First-principles data

hexagonal ZrVN₂ in P6̄m2, No. 187 | PBEsol (remark: doubtful) | mean Fermi velocity 3.107 10⁵ m/s
monoclinic TaNbN₂ in Pm, No. 6, -1% axial strain in the [100] direction | PBEsol | density of states within about 0.4 eV of the Fermi level 0.136 states/eV per atom | energy relative to the unstrained cell 1.597 meV/atom | uniaxial stress, positive in tension -4.369 GPa
hexagonal PdCo₂ in P6₃/mmc, No. 194 | EAM (force field) | volume 12.7 Å³ per atom
high quartz (SiO₂), -0.75% axial strain in the [11̄00] direction | PBEsol | energy relative to the unstrained cell 0.339 meV/atom | uniaxial stress, positive in tension -0.916 GPa
tetragonal Ge₉Si in I4̄m2, No. 119, +2.25% [001]/[110] shear strain | Tersoff (force field) | energy relative to the unstrained cell 2.378 meV/atom | shear stress 1.511 GPa
trigonal GeTi₃C₃Sn in P3m1, No. 156 | LDA | density of states within about 0.2 eV of the Fermi level 0.595 states/eV per atom
6H-ZnSe, +3% axial strain in the [11̄00] direction | RPBE | hole mass (harmonic mean over directions) 0.278 m_e [experimental value: unstrained ZnSe (zincblende, F-43m): hole mass = 0.6 m_e (300 K)]
MgCdSe2 in P3m1, on the lattice of MgCdS2 | PBEsol (remark: without LO-TO splitting) | top optical phonon 345 cm⁻¹